With r²SCAN, we obtain for MnFe6Ge6 (P6/mmm) a formation enthalpy of -0.04 eV atom⁻¹.
With r2SCAN+rVV10, we obtain for a (103)-oriented Ga4SnSb2Te surface (I-42m) a surface energy γ of 0.70 J m⁻².
With HSE06, we obtain for SiAs4Te7 (P-3m1) a calculated smallest direct band-gap energy Eg,dir of 0.38 eV and a calculated SOC-corrected band gap of 0.21 eV.
With r²SCAN, we obtain for NaCa2Ge3O8(OH) (P-1) a calculated smallest direct band-gap energy Eg,dir of 4.31 eV.
With r²SCAN, we obtain for RbDyZnTe3 (Cmcm) (remark: 4f moments left out) a net spin moment of 0.00 μB/atom.
Calculations on the (011) surface of Ba2GeSb2 (P21/c) with r2SCAN+rVV10 yield a surface energy γ of 0.59 J m⁻².
Calculations on a neutral O vacancy in Li2CoTi4O4(PO4)4 (P1) (O-rich) with r2SCAN+U yield an E_form of 4.80 eV.
With HSE06 with spin-orbit coupling where it matters, averaged at 300 K, over all directions, we obtain for HfTaN3 (Pnma) a HSE06 mean hole effective mass mh* of 0.53 m_e.
Calculations on a (120)-oriented orthoferrite YFeO3 surface with r2SCAN+U yield a surface energy γ of 1.54 J m⁻².
With r2SCAN+rVV10, we obtain for a (11-1)-oriented UCo3Si2 surface (C2/m) a vacuum work function of 3.67 eV.
With r²SCAN, we obtain for a (001)-oriented Tc2Ge surface (I4/mmm) a surface energy γ of 1.56 J m⁻².
With r²SCAN, we obtain for Ta2Ni3 (I4/mmm) a density ρ of 13.23 g/cm^3, a formation energy with respect to competing phases of 114 meV atom⁻¹, a cohesion energy of 6.17 eV atom⁻¹ and a DOS at the Fermi level of 0.84 per eV per atom.
Calculations on Ba24RhV7O40 (I-4m2) with r2SCAN+U yield a maximum local magnetic moment of 1.88 μ_B and a saturation magnetisation μ_0M_s of 0.09 T.
Calculations on a (010)-oriented CuV(PO4)2 surface (P21/m) with r2SCAN+U+rVV10 yield an ionization energy of 7.61 eV.
Calculations on the point defect He_i in NbNiSi (Pnma) with r²SCAN yield a He binding energy (one added atom) of -4.26 eV, a relaxation volume of one He interstitial of 6.4 Å^3 and a change in total magnetic moment of the cell on adding one He atom of 0.00 μ_B.
Calculations on Zr5Sn3 (P63/mcm) with LDA yield a mean atomic volume of 21.6 A^3/atom.